First-principles data

bare CoSi2(111), ending in a Si-Co-Si trilayer, ordered monolayer of the phosphonic acid C4H11O3P (R-PO(OH)2 → RPO3H* + ½ H2, R = butyl), Γ = 4.1 molecules nm⁻², 2/cell | BEEF-vdW on rev-vdW-DF2 geometries (remark: not checked against measurements) | work function of the uncoated surface: 5.37 eV
charge-compensated Y/Ti co-doped polar orthorhombic HfO2 (Pca2_1) with Y on 12.5% and Ti on 6.25% of cation sites and vacancies on 3.12% of O sites, unstressed, disorder represented by a single Hf26Y4Ti2O62 quasirandom cell | r2SCAN+rVV10 (remark: the polar phase is strongly distorted) | mean polar displacement of the anions from their fluorite sites: 0.212 Å